{"compound": "interfacial Si dangling bond (C₃ back-bonds) at nitrided SiO2 on polar 4H-SiC", "system": "0.7 Å into the 4H-SiC from interface 1, the Si face, (0001), of 4H-SiC against nitrided SiO2, total charge 0, reaction: Si-H + H2O → Si-OH + H2", "method": "HISS", "remark": "one path at one site in one model; not checked against measurements", "forward activation energy [eV]": 1.44, "reverse barrier [eV]": 2.66, "reaction energy, ΔE [eV]": -1.22}